{"formula": "La9Ni5O19", "sg": "Fmm2", "xc": "Slack's formula on r2SCAN+U's elastic constants", "lattice thermal conductivity at 300 K by Slack's formula [W/(m K)]": 3.1}
{"formula": "triclinic Mo15Y16O48Te", "sg": "P-1", "xc": "Slack's formula on r2SCAN+U's elastic constants", "lattice thermal conductivity at 300 K by Slack's formula [W/(m K)]": 1.5}
{"formula": "orthorhombic ZnCd2Te2Se", "sg": "Cmc2_1", "xc": "Slack's formula on r2SCAN+rVV10's elastic constants", "lattice thermal conductivity at 300 K by Slack's formula [W/(m K)]": 0.9}
{"formula": "triclinic ZnPb11Cs12Br24Cl12", "sg": "P1", "xc": "Slack's formula on r2SCAN's elastic constants", "lattice thermal conductivity at 300 K by Slack's formula [W/(m K)]": 0.1}
{"formula": "Li2Mg3Si2", "sg": "R3m", "xc": "Slack's formula on r2SCAN+rVV10's elastic constants", "lattice thermal conductivity at 300 K by Slack's formula [W/(m K)]": 26.5}
{"formula": "tetragonal ordered Ba0.875Sr0.125Cu2O2", "sg": "I-42m", "xc": "Slack's formula on r2SCAN's elastic constants", "lattice thermal conductivity at 300 K by Slack's formula [W/(m K)]": 0.4}
{"formula": "tetragonal GaInHgS4", "sg": "I-4", "xc": "Slack's formula on r2SCAN+rVV10's elastic constants", "lattice thermal conductivity at 300 K by Slack's formula [W/(m K)]": 1.7}
{"formula": "KInTe2", "sg": "I4/mcm", "xc": "Slack's formula on r2SCAN+rVV10's elastic constants", "lattice thermal conductivity at 300 K by Slack's formula [W/(m K)]": 2.1}